Simulation summary

Task: estimate the r2SCAN result for LuYO3 [C2].
Answer: highest longitudinal-optic (LO) polar mode frequency 623 cm⁻¹